gas-phase reaction ReCl3 → ReCl2 + Cl | ωB97M(2)//PBE0-D3(BJ) (remark: a ground state's spin is unsure) | BDE at 298 K: 315.7 kJ/mol
gas-phase reaction Ir(acnac)3 → Ir(acnac)2 + acnac, acnac: 4-methylamino-3-penten-2-onato | ωB97M(2)//PBE0-D3(BJ) (remark: not checked against measurements) | BDE at 298 K: 340.1 kJ/mol
gas-phase reaction GeMe2(OMe)2 → GeMe2(OMe) + OMe | ωB97M-V//PBE0-D3(BJ) (remark: not checked against measurements) | BDE at 298 K: 388.1 kJ/mol | G(products) − G(reactants) at 298 K and 1 bar: 334 kJ/mol | G(products) − G(reactants) at 500 K and 1 bar: 296 kJ/mol | G(products) − G(reactants) at 700 K and 1 bar: 258 kJ/mol
gas-phase reaction Ge(dmap)2 → Ge(dmap) + dmap, dmap: 1-dimethylamino-2-propoxo | CCSD(T)//PBE0-D3(BJ) (remark: not checked against measurements) | BDE at 298 K: 412.9 kJ/mol
the gas-phase reaction GaMe2Cl → GaMeCl + Me | ωB97M(2)//PBE0-D3(BJ) (remark: not checked against measurements) | BDE at 298 K: 319.0 kJ/mol
gas-phase reaction GaMe2F → GaMe2 + F | CCSD(T)//PBE0-D3(BJ) (remark: not checked against measurements) | BDE at 298 K: 568.6 kJ/mol
the gas-phase reaction BH3 → BH2 + H | ωB97M-V//PBE0-D3(BJ) (remark: not checked against measurements) | BDE at 298 K: 444.8 kJ/mol | G(products) − G(reactants) at 298 K and 1 bar: 409 kJ/mol | G(products) − G(reactants) at 500 K and 1 bar: 384 kJ/mol | G(products) − G(reactants) at 700 K and 1 bar: 357 kJ/mol
the gas-phase reaction SnCl3(O2CH) → SnCl3 + O2CH | ωB97M-V//PBE0-D3(BJ) (remark: not checked against measurements) | BDE at 298 K: 355.0 kJ/mol | G(products) − G(reactants) at 298 K and 1 bar: 301 kJ/mol | G(products) − G(reactants) at 500 K and 1 bar: 263 kJ/mol | G(products) − G(reactants) at 700 K and 1 bar: 226 kJ/mol
gas-phase reaction InCl2(NEtMe) → InCl(NEtMe) + Cl | ωB97M(2)//PBE0-D3(BJ) (remark: not checked against measurements) | BDE at 298 K: 372.4 kJ/mol
gas-phase reaction WO(NEt2)4 → WO(NEt2)3 + NEt2 | ωB97M(2)//PBE0-D3(BJ) (remark: not checked against measurements) | BDE at 298 K: 260.1 kJ/mol
gas-phase reaction Nb(CF3)Cl4 → NbCl4 + CF3 | CCSD(T)//PBE0-D3(BJ) (remark: not checked against measurements) | BDE at 298 K: 144.5 kJ/mol
gas-phase reaction Co(MeCp)(chd) → Co(chd) + MeCp, chd: 1,3-cyclohexadiene | ωB97M-V//PBE0-D3(BJ) (remark: not checked against measurements; unsure, as CCSD(T) disagrees; a ground state's spin is unsure) | BDE at 298 K: 406.7 kJ/mol | G(products) − G(reactants) at 298 K and 1 bar: 339 kJ/mol | G(products) − G(reactants) at 500 K and 1 bar: 293 kJ/mol | G(products) − G(reactants) at 700 K and 1 bar: 247 kJ/mol
the gas-phase reaction SnH3Et → SnH3 + Et | PBE0-D3(BJ) | BDE at 298 K: 258.9 kJ/mol | reaction entropy at 298 K and 1 bar: 171 J/(mol K)
gas-phase reaction ZrH(NMe2)3 → ZrH(NMe2)2 + NMe2 | CCSD(T)//PBE0-D3(BJ) (remark: not checked against measurements) | BDE at 298 K: 392.1 kJ/mol
gas-phase reaction Mg(OMe)2 → Mg(OMe) + OMe | r²SCAN-D4//PBE0-D3(BJ) (remark: not checked against measurements) | BDE at 298 K: 361.1 kJ/mol
gas-phase reaction ZnCl(OH) → ZnCl + OH | PBE0-D3(BJ) (remark: not checked against measurements) | BDE at 298 K: 388.9 kJ/mol | reaction entropy at 298 K and 1 bar: 140 J/(mol K)
gas-phase reaction InCl3(OH2) → InCl3 + H2O | ωB97M-V//PBE0-D3(BJ) (remark: this method missed its lab check) | BDE at 298 K: 79.6 kJ/mol | G(products) − G(reactants) at 298 K and 1 bar: 43 kJ/mol | G(products) − G(reactants) at 500 K and 1 bar: 18 kJ/mol | G(products) − G(reactants) at 700 K and 1 bar: -7 kJ/mol
gas-phase reaction SeH(SiH3) → SeH + SiH3 | ωB97M(2)//PBE0-D3(BJ) | BDE at 298 K: 322.5 kJ/mol
gas-phase reaction SeH(OH) → SeH + OH | r²SCAN-D4//PBE0-D3(BJ) (remark: not checked against measurements) | BDE at 298 K: 249.3 kJ/mol
gas-phase reaction WOCl4(NCMe) → WOCl4 + MeCN, NCMe: acetonitrile | ωB97M-V//PBE0-D3(BJ) (remark: this method missed its lab check) | BDE at 298 K: 62.4 kJ/mol | G(products) − G(reactants) at 298 K and 1 bar: 24 kJ/mol | G(products) − G(reactants) at 500 K and 1 bar: -4 kJ/mol | G(products) − G(reactants) at 700 K and 1 bar: -31 kJ/mol
gas-phase reaction AuMe(C2Me2) → AuMe + butyne, C2Me2: 2-butyne, butyne: 2-butyne | PBE0-D3(BJ) (remark: this method missed its lab check) | BDE at 298 K: 120.4 kJ/mol | reaction entropy at 298 K and 1 bar: 134 J/(mol K)
gas-phase reaction Si(NMe2)3(NSi2H6) → Si(NMe2)3 + NSi2H6, NSi2H6: disilylamido | ωB97M(2)//PBE0-D3(BJ) (remark: not checked against measurements) | BDE at 298 K: 510.2 kJ/mol
gas-phase reaction Cu(hfac)(thf) → Cu(hfac) + THF, hfac: hexafluoroacetylacetonato, thf: tetrahydrofuran | ωB97M(2)//PBE0-D3(BJ) (remark: this method missed its lab check) | BDE at 298 K: 115.8 kJ/mol
gas-phase reaction Ir(MeCp)(cod) → Ir(cod) + MeCp, cod: 1,5-cyclooctadiene | PBE0-D3(BJ) (remark: not checked against measurements) | BDE at 298 K: 461.8 kJ/mol | reaction entropy at 298 K and 1 bar: 218 J/(mol K)
gas-phase reaction Sn(OiPr)2 → Sn(OiPr) + OiPr | PBE0-D3(BJ) (remark: not checked against measurements) | BDE at 298 K: 332.9 kJ/mol | reaction entropy at 298 K and 1 bar: 181 J/(mol K)
gas-phase reaction SiMe2(NMe2)2 → SiMe(NMe2)2 + Me | ωB97M-V//PBE0-D3(BJ) | BDE at 298 K: 394.1 kJ/mol | G(products) − G(reactants) at 298 K and 1 bar: 343 kJ/mol | G(products) − G(reactants) at 500 K and 1 bar: 307 kJ/mol | G(products) − G(reactants) at 700 K and 1 bar: 272 kJ/mol
gas-phase reaction InF3(PMe3) → InF3 + PMe3 | CCSD(T)//PBE0-D3(BJ) | BDE at 298 K: 152.0 kJ/mol
gas-phase reaction RhCp(CO)(NMe3) → RhCp(NMe3) + CO | ωB97M-V//PBE0-D3(BJ) (remark: not checked against measurements; unsure, as CCSD(T) disagrees) | BDE at 298 K: 200.2 kJ/mol | G(products) − G(reactants) at 298 K and 1 bar: 145 kJ/mol | G(products) − G(reactants) at 500 K and 1 bar: 107 kJ/mol | G(products) − G(reactants) at 700 K and 1 bar: 70 kJ/mol
gas-phase reaction ZnMe(OEt) → ZnMe + OEt | PBE0-D3(BJ) (remark: not checked against measurements) | BDE at 298 K: 341.5 kJ/mol | reaction entropy at 298 K and 1 bar: 153 J/(mol K)
gas-phase reaction MoPhF5 → MoF5 + Ph | CCSD(T)//PBE0-D3(BJ) (remark: not checked against measurements) | BDE at 298 K: 149.7 kJ/mol
gas-phase reaction GeHEt3 → GeHEt2 + Et | CCSD(T)//PBE0-D3(BJ) | BDE at 298 K: 321.4 kJ/mol
gas-phase reaction Y(EtCp)3 → Y(EtCp)2 + EtCp | ωB97M-V//PBE0-D3(BJ) (remark: not checked against measurements) | BDE at 298 K: 403.2 kJ/mol | G(products) − G(reactants) at 298 K and 1 bar: 339 kJ/mol | G(products) − G(reactants) at 500 K and 1 bar: 294 kJ/mol | G(products) − G(reactants) at 700 K and 1 bar: 249 kJ/mol